Task: estimate the CCSD(T)//ωB97X-D3(BJ) result for the gas-phase dissociative electron attachment e⁻ + EtCOOH → CH2C(O)OH + CH3⁻ (parent molecule: propionic acid) (remark: not checked against measurements).
Answer: thermochemical threshold at 0 K 3.62 eV

Q: What does detailed balance with unit sticking on rev-vdW-DF2 give for HCHO adsorbed on Si-terminated C49-TiSi2(021) (axes a < c < b) (remark: this method missed its lab check on binding energies; the surface itself rearranges)?
A: The log10(k_des/s⁻¹) at 200 °C is -1.8, the log10(k_des/s⁻¹) at 300 °C is 1.5 and the log10(k_des/s⁻¹) at 400 °C is 3.9.

Q: What does HSE give for LiCaGe2 in Pnma, No. 62 (r2SCAN-optimized geometry with lattice parameters b < a < c)?
A: The ρ₀λ product along a (constant mean free path approximation) is 37.8 ×10⁻¹⁶ Ω m², the ρ₀λ product along b (constant mean free path approximation) is 17.9 ×10⁻¹⁶ Ω m², the c-axis ρ₀λ figure of merit in the constant-mean-free-path approximation is 50.9 ×10⁻¹⁶ Ω m² and the resistivity scaling figure of merit ρλ (constant-λ approximation, from orientation-averaged σ) is 29.4 ×10⁻¹⁶ Ω m².

Q: What does HSE06 + Boltzmann transport with a constant mean free path give for Ti2GaC MAX phase (crystal structure from r2SCAN) (remark: the same calculation in r2SCAN missed its lab check; the mean Hall coefficient's sign depends on the scattering that is assumed; so anisotropic that a polycrystal's value can lie far from the mean)?
A: The ordinary low-field Hall coefficient R_H for B ∥ a at 295 K (negative for electrons) is 0.069 ×10⁻¹⁰ m³/C, the low-field ordinary R_H (295 K, H ∥ c) is 2.13 ×10⁻¹⁰ m³/C and the 295 K ordinary Hall coeff. (low field, avg. over directions, − for electrons, + for holes) is 0.756 ×10⁻¹⁰ m³/C.

Task: estimate the GGA-PBEsol result for the band of the Si-Cl stretch of Cl bonded to Si (one mode per cell) at the reacting site before the step Cl* + H* → HCl(g) (with both atoms from the first of two neighbouring top atoms that aren't dimerised (SiH-Cl and SiH-H); each site atom also has an outer H) on otherwise H-covered Ge(001)-2×1, with its top layer of Si (computational cell 2.6 nm² in area) (remark: not checked against measurements; rough, from few k-points).
Answer: IR band intensity per simulation cell (sum over both field directions parallel to the surface) 6.4 km/mol

Q: What does a collision-limit estimate on PBE0-D3(BJ) give for the gas-phase reaction SrI2 → SrI + I (remark: not checked against measurements)?
A: The log10(k∞,max/s⁻¹) at 200 °C is -22.1, the log10(k∞,max/s⁻¹) at 300 °C is -15.4 and the log10(k∞,max/s⁻¹) at 400 °C is -10.8.

Task: estimate the r²SCAN result for an N vacancy in a stack of amorphous Ta2O5 sandwiched between TiN(001) electrodes (electrode side of interface 1, 4.2 Å from the interface, 6 Ti neighbours, 8.6×10¹³ /cm²) (remark: one site in one model; the oxide holds a little charge at the Fermi level; only its sign was checked against measurements).
Answer: ΔΦ_B,n (> 0 when the effective work function increases) 0.00 eV

Q: What does r2SCAN ΔSCF on r2SCAN+rVV10 geometries give for an N atom (in C6H15HfN2; bonded to 2 C and Hf, and to Hf of the surface; N-C 1.46 to 1.49 Å, N-Hf 2.15 Å, N-surface Hf 2.27 Å) of the adsorbed product of the step O-Hf(NEtMe)3* → O-Hf(NEtMe)(NMeCHMe)* + HNEtMe (earlier: Hf(NEtMe)4 binds at O-H and loses NEtMe as HNEtMe) on hydroxylated m-HfO2(-111) with terminal and bridging OH coverages of 2.3 and 2.3 nm⁻² (at a coverage of 0.76/nm²) (remark: its lab check passed, but had no case like this; the product may have lower forms)?
A: The binding energy E_b of the nitrogen 1s level with respect to the vacuum level of the surface without adsorbates (calibrated to one measured line) is 402.72 eV.

Task: estimate the ωB97M-V//r2SCAN+rVV10 result for the reaction Sc* + 3 F* → Sc vacancy + ScF3(g) at a top Sc atom (originally bonded to 6 F) on ScF3(100) (6-fold coordinated site) (periodic surface cell, 1.62 nm² in area) (remark: not checked against measurements; includes a rearrangement of the surface; the vacancy's form may be peculiar to r2SCAN+rVV10).
Answer: E_des(etch product) 4.59 eV

Q: What does r2SCAN+rVV10 give for one Cs atom on free-standing monolayer 1H-MoSe2 with one Se vacancy in the upper face (remark: not checked against measurements)?
A: The E_a for penetration of the sheet from above, from the landing site is 9.67 eV and the through-layer migration barrier for an atom landing on the lower face, relative to its landing site is 9.20 eV.

Task: estimate the a collision-limit estimate on PBE0-D3(BJ) with Lindemann falloff result for the gas-phase reaction AlHI2 → AlHI + I (remark: not checked against measurements).
Answer: upper bound on the rate constant as log10(k/s⁻¹), 300 °C, 100 Pa N2 -17.2

Q: What does r2SCAN ΔSCF on r2SCAN+rVV10 geometries give for a C atom (bonded to H and 2 C; one of 3 alike) of intact adsorbed pyridine on bare, unpassivated (110) NiAl (at a coverage of 1.08/nm²) (remark: not checked against measurements; a charge-transfer final state, so the main line may lie higher)?
A: The core-level C 1s binding-energy shift (relative to C bonded to H and 2 C in gaseous pyridine, 1.39 and 1.39 Å from its heavy neighbours, after adding the adsorbate-free surface's work function) is -0.76 eV and the final-state (screening) part of the C 1s shift (relative to C bonded to H and 2 C in gaseous pyridine, 1.39 and 1.39 Å from its heavy neighbours, after adding the adsorbate-free surface's work function) is -2.59 eV.

Task: estimate the PBEsol ΔSCF on HSE06 geometries result for a Si atom (bonded to 2 O at 1.64 to 1.65 Å and 2 Si at 2.36 Å; 5.6 Å from the defect's centre; 0.7 Å into the Si0.75Ge0.25 from the interface) at interstitial H (charge -1; 0.2 Å into the amorphous SiO2 from the interface) in a stack of SiO2 on strained Si0.75Ge0.25(001) lattice-matched in plane to Si (remark: atoms' shifts narrowly missed their lab check; one small model of the interface; the alloy is an ordered stand-in; the frozen core made Si's shifts 12% too large in test molecules).
Answer: Si 2p core-level shift (CLS) referenced to the same atom in the defect-free cell -0.25 eV, Si 2p chemical shift due to initial-state effects, relative to the same atom in the defect-free system -0.27 eV and core-hole screening contribution to the Si 2p shift with respect to the same atom in the absence of the defect 0.02 eV

Task: estimate the PBE0-D3(BJ)//ωB97X-D3(BJ) result for the RhH(CH2CHCH2)2···SiHCl2CH2CHCH2 product complex formed by gas-phase ligand exchange between Rh(CH2CHCH2)3 and SiH2Cl2 (spin multiplicity 1) (remark: not checked against measurements).
Answer: H − H(separated reactants) at 298 K -71.7 kJ/mol

Task: estimate the GGA-PBEsol result for Te grain boundary diffusion along the Σ9 (221)[1-10] symmetric tilt boundary in fcc Ag (remark: the same calculation in r2SCAN missed its lab check; may depend on the cell's width).
Answer: tellurium interstitial or interstitialcy migration barrier in the [1-10] direction 0.48 eV and tellurium interstitial or interstitialcy migration barrier in the [11-4] direction 0.68 eV

Q: What does r2SCAN+rVV10 on rescaled rev-vdW-DF2 geometries give for diffusion of subsurface H toward the Al-terminated RuAl(100) surface (H coverage 9.8 atoms/nm² (7 per cell), most weakly bound atom moving from its most stable subsurface site (depth ≤ 2.15 Å) to its most stable surface site, the rest staying adsorbed) (remark: not checked against measurements)?
A: The overall electronic energy barrier (w/o ZPVE) is 0.22 eV.